DFT results

Formula, Space group, Case, Theory, Remark, Result
(001)-oriented ferroelectric KNbO3 film (P4mm) sandwiched between short-circuited ruthenium-terminated RuAl(001) electrodes, -, "tFE = 17 cation layers, KO-terminated, RuAl (CsCl type) strained to the FE lattice, sharp interfaces, single domain", PBEsol on r2SCAN+rVV10 geometries, "the same calculation in HSE06 missed its lab check; the electrode is strained by up to 5.8%; sensitive to the k-mesh; carriers spilled into the film in r2SCAN+rVV10, so barriers and fields reflect a pinned band edge, not the interface", Φn (P pointing away from the interface) 0.03 eV; n-type SBH (polarization into the interface) -0.36 eV; p-type SBH (polarization away from the interface) 1.52 eV; hole Schottky barrier height with polarization pointing toward the interface 1.91 eV
the reaction CH3N* → CH3* + N* on Ir(111), -, -, harmonic transition-state theory on r2SCAN+rVV10//rev-vdW-DF2, the same calculation in rev-vdW-DF2 missed its lab check on barriers, log10 of the forward rate constant in s⁻¹ at 200 °C -5.0; log10 of the forward rate constant in s⁻¹ at 300 °C -1.8; log10 of the forward rate constant in s⁻¹ at 400 °C 0.5; log10 of the backward rate constant in site⁻¹ s⁻¹ at 300 °C and unit coverages -0.8
aqueous equilibrium [WO3(OH)]⁻ + Cl⁻ + H2O + H⁺ ⇌ [WO2Cl(OH)2(H2O)]⁻, -, -, ωB97M-V/SMD//B3LYP-D4 with 12 explicit outer waters, "not checked against measurements, and ωB97M-V/SMD's mean absolute error on binding constants is 1.8 log units", decadic logarithm of Keq at 25 °C 1.2; ΔrG⦵(25 °C) -6.7 kJ/mol
amorphous hydrogenated silicon nitride (SiN:H) with 20 atomic percent hydrogen (simulation cell Si44N62H26), -, "reaction Si-H + NH3 → Si-NH2 + H2 of one molecule with one Si-H bond, lowest value found among bonds of this type", rev-vdW-DF2 on r2SCAN+rVV10 geometries, the same calculation in r2SCAN+rVV10 missed its lab check on reaction energies; the glass is a bond-switching model, "energy of reaction (referenced to the free gas and pristine glass, with the byproduct desorbed to the gas phase, negative when favorable) -0.90 eV"
clean TiN(100), -, "reaction AlMe3 → C3H8Al* + H* (by C-H scission, with the H going to the surface's N; AlMe3 = trimethylaluminium), A = 1.16 nm² per cell", optB88-vdW//r2SCAN+rVV10, not checked against measurements; the product is barely a minimum, ΔE_rxn (separated reactants → adsorbed products) -0.41 eV
electron-induced dipolar dissociation of gaseous TeBr(NH2) into Br⁻ and Te(NH2)⁺, -, -, ωB97M-V//ωB97X-D3(BJ), not checked against measurements; a ground state's spin is unsure, thermodynamic threshold energy at 0 K 7.11 eV
(-111)-oriented monoclinic HfO2 after surface hydroxylation (2.3 × 10¹⁴ terminal and 2.3 × 10¹⁴ bridging OH groups/cm²), -, "Si atom (in ClSi; bonded to Cl, and to 2 O of the surface) of reacted SiCl2 (split into ClSi (on Hf and O) and Cl (on Hf)), adsorption density 0.76 nm⁻²", PBEsol ΔSCF on r2SCAN+rVV10 geometries, not checked against measurements; other products may be lower, Si 2p3/2 binding energy shift relative to Si bonded to 2 Cl in gas-phase SiCl2 -2.62 eV
interstitial H near the interface of SiO2 on the polar faces of Al0.25Ga0.75N, -, "4.8 Å into the Al0.25Ga0.75N from interface 2, the N face, (000-1), of Al0.25Ga0.75N against SiO2, bonded to 1 N at charge +1, bonded to 2 Al + 1 Ga at charge -1", HSE06 hybrid DFT, one site in one model; one charge is only metastable; this method missed its lab check; includes rebonding, "vertical CTL from q = 0 to q = +1 with respect to the Al0.25Ga0.75N VBM 0.08 eV; lattice relaxation energy following the vertical 0 → +1 transition 3.92 eV; 1D configuration coordinate offset ΔQ, charge states +1/0 8.5 amu^½ Å"
aqueous [Au(C2H3N3)(H2O)]⁺ ion, -, "linear, singlet, ligand bound by 1 ring N, protonated at ring N; ligand, in any protonation state: 1,2,4-triazole", B3LYP-D4/C-PCM with no outer waters, -, length of the O–H bond to the most positive H atom 0.975 Å; E_ZPE 229.2 kJ/mol; Au coordination number 2
separation of gas-phase Be(OH) into neutral Be and OH fragments, -, -, r2SCAN-D4//ωB97X-D3(BJ), not checked against measurements, D_0 4.82 eV
CH3NC(CH3)NCH(ads) on CoSi(100) with Co/Si termination, -, -, rev-vdW-DF2, -, "q_Bader(ads) -0.75 e; work-function difference between the surface with and without the adsorbate, one adsorbate per 1.17 nm² -1.11 eV; highest harmonic wavenumber of the adsorbate 3049 cm^-1"
gas-phase dissociation SnMe(NMe2)3 → Sn(NMe2)3 + CH3, -, -, r2SCAN-D4//ωB97X-D3(BJ), not checked against measurements, D_0 2.18 eV
isolated neutral Zr–Os atom pair, -, "lowest electronic state found, relative to the separated-atom limit", scalar-relativistic MP2, "not checked against measurements; lacks spin-orbit coupling, which matters here; less sure, as one determinant describes the pair poorly", two-body interaction energy at 1.3 Å separation 43.24 eV; two-body interaction energy at 1.4 Å separation 22.14 eV
PtSi, Pnma, "(201) surface, outer planes as cut: Si/Pt/Pt/Si at depths of 0.0/0.1/1.1/1.2 Å, axes: 5.7 × 3.6 × 6.0 Å", optB88-vdW//rev-vdW-DF2, not checked against measurements, surface energy 1.5 J/m²
Ti substituting for Si at the asymmetric 82° grain boundary (-1 3 -2)/(-1 0 1) in C54 TiSi2, -, "lowest arrangement found, 2.48 antisite atoms per nm², with a the shortest axis and c the longest", r2SCAN + Landauer transport, this method missed its lab check on pure metals' clean boundaries; includes any change in the boundary's own structure, ΔγGB (specific resistance change from the clean GB) -0.080 fΩ m²
zinc-blende gallium monophosphide, "F-43m, cubic", "carbon substitutional on gallium, charge state -1, off-center C, free-carrier scattering neglected", HSE06 (partly with r2SCAN force constants) + T-matrix and Boltzmann transport, "the same calculation in r2SCAN missed its lab check on dopants that give free carriers; the defect's scattering is probably a little low; from a small supercell, whose images affect the defect strongly", "lattice thermal conductivity (LTC) with 1 × 10^17 defects/cm^3 at T = 300 K 114 W/(m·K); lattice thermal conductivity (LTC) with 1 × 10^18 defects/cm^3 at T = 300 K 110 W/(m·K); κph (T = 300 K, n_def = 1 × 10¹⁹ cm⁻³) 88.0 W/(m·K); κL at 300 K with 1 × 10²⁰ defects/cm³ 42.5 W/(m·K); phononic thermal conductivity at 300 K with 1 × 10²¹ defects per cubic centimetre 16.6 W/(m·K)"
clean Cu(111) single-crystal surface, -, "ordered monolayer of the thiol C7H8S (R-SH → RS* + ½ H2, R = benzyl), grafting density 4.55 molecules/nm², 2 per simulation cell", optB88-vdW on rev-vdW-DF2 geometries, this kind of calculation missed its lab check; without the metal adatoms that real thiolates bind; such changes were mostly too negative; noisy by about 0.05 eV, ΔΦ -1.10 eV
MgCl2(10-14), -, "reaction Mg* + Cl* + C2H6(g) → Mg(C2H5)* + HCl(g) at a top Mg atom (originally bonded to 5 Cl), surface area of 1.56 nm² per cell", ωB97M-V//r2SCAN+rVV10, not checked against measurements, ligand uptake energy (negative = exothermic) 2.86 eV
α-cristobalite SiO2(101) with 4.9 single silanols per nm², -, "reaction O-AlMe(OiPr)* → O-AlMe(OH)* + MeCH=CH2 (alkene elimination; following O-H* + AlMe2(OiPr) → O-AlMe(OiPr)* + CH4; the grafted Al is bonded to one O and one OH of the surface), 1.63 nm² cell", HSE06-D3(BJ)//r2SCAN+rVV10, not checked against measurements, "forward reaction barrier, Ea,fwd 2.18 eV; reverse activation barrier measured from the adsorbed final state 1.22 eV"
aniline adsorbed on bare β-Mo2N(001), -, "coverage 0.69 × 10¹⁴ cm⁻², molecular state", vdW-DF2, "the same calculation in r2SCAN+rVV10 missed its lab check; the surface is metastable, as it has a lower form", Ead (negative values indicate attraction to the surface) -1.13 eV
one Au atom on free-standing pristine monolayer GaSe, -, -, r2SCAN+rVV10, not checked against measurements; may not be converged, activation energy for penetration of the sheet from its lowest-energy site 1.54 eV
wurtzite GaN with Nd on 8.33% of the cation sites, -, "stress-free, one quasi-random Ga44Nd4N48 cell", r2SCAN+rVV10, the same calculation in HSE06 missed its lab check; 4f levels left out, calculated Eg (counting any defect levels) 2.1 eV
"breaking of the Si-O bond in a cluster model of SiO2, SiF3-OSi(OH)2F, on reaction with H3PO4 in the aqueous phase", -, "3 additional explicit water molecules, 1 M etchant, associative mechanism", ωB97M-V/C-PCM//B3LYP-D4, this method missed its lab check; the change with temperature is unreliable, "log10 k (Eyring, per bond, k in s⁻¹, 80 °C, 1 M etchant) 3.7; log10 k (Eyring, per bond, k in s⁻¹, 160 °C, 1 M etchant) 3.2"
H⁺ release from [Au(NH3)2(H2O)2]³⁺ to form [Au(NH3)2(OH)(H2O)]²⁺ in aqueous solution, -, -, ωB97M-V/SMD//B3LYP-D4 with 12 explicit outer waters, this method missed its lab check; the method's mean absolute error on like measurements is 1.6 log units; a structure keeps a stray imaginary mode, pKa (25 °C) -1.3; ΔrG⦵(25 °C) -7.6 kJ/mol
dissociation of adsorbed HCOO into adsorbed CO2 and H on Rh(111), -, -, RPBE//rev-vdW-DF2, not checked against measurements, reaction energy at infinite separation of the adsorbed species -0.25 eV
isolated slab with 2 metal-atom layers built from bulk P42/nmc ZrO2 in the (101) orientation, -, "4 adsorbed H2O per face per 45 Å² surface unit cell, indices based on a 3.6 × 3.6 × 5.2 Å unit cell", r2SCAN+rVV10, not checked against measurements; sensitive to the arrangement of H; the k-mesh can miss a band edge, ionization energy averaged over both surfaces 6.08 eV; EA (average of both surfaces) 1.12 eV; calculated Eg (counting any surface states) 5.0 eV
Si dangling bond backed by two O and one Si near the SiO2/Si(001) interface (model 2), -, "0.9 Å into the amorphous SiO2 from interface 1, total charge 0, reaction: Si• + H2 → Si-H + H", r2SCAN+rVV10, one path at one site in one model; the end is hardly a minimum; the same calculation in HSE06 missed its lab check, reverse barrier 0.00 eV; energy of reaction (final minus initial state) 0.87 eV
isolated neutral Ga–Zr atom pair, -, "different orbitals for different spins, lowest state found", scalar-relativistic CCSD(T), unlike r2SCAN's, net number of unpaired spins at a separation of 1 Å 1; net number of unpaired spins at a separation of 2 Å 1
MoSi2-type AlAu2, -, -, r2SCAN meta-GGA, the lattice has imaginary phonons at 295 K in one or more functionals, unit cell dimension a 3.340 Å; lattice parameter c 8.814 Å
SiH3 adlayer on the Si-terminated HfSi(210) surface (b < c < a), -, in-plane cell area 1.07 nm², r2SCAN+rVV10//rev-vdW-DF2, not checked against measurements, "adsorbate formation energy averaged over the layer, 0.9 nm⁻², with chemical potentials set by SiH4(g) and H2(g) -1.08 eV; adsorbate formation energy averaged over the layer, 1.9 nm⁻², with chemical potentials set by SiH4(g) and H2(g) -1.02 eV; adsorbate formation energy averaged over the layer, 2.8 nm⁻², with chemical potentials set by SiH4(g) and H2(g) -1.04 eV; adsorbate formation energy averaged over the layer, 3.7 nm⁻², with chemical potentials set by SiH4(g) and H2(g) -1.07 eV; adsorbate formation energy averaged over the layer, 4.7 nm⁻², with chemical potentials set by SiH4(g) and H2(g) -0.93 eV; adsorbate formation energy averaged over the layer, 5.6 nm⁻², with chemical potentials set by SiH4(g) and H2(g) -0.87 eV"
"near-interface V_O, monoclinic HfO2(001) on amorphous SiO2", -, "0.2 Å into the monoclinic HfO2 from interface 1, total charge +2, reaction: H in the O vacancy + H on a nearby anion → the vacancy + H2", HSE06 hybrid DFT, "one path at one site in one model; the bonds that change differ from those named; may include a change elsewhere in the stack; more than one step, with one saddle converged; not checked against measurements", "Ea,fwd 2.52 eV; reverse barrier 4.18 eV"
cyclo[C(CH2CH3)(SiCl)CHCHCHCH]* → EtCp* + SiCl* on Si-terminated NiSi2(111), -, -, RPBE//rev-vdW-DF2, not checked against measurements, reaction energy at infinite separation of the adsorbed species -0.04 eV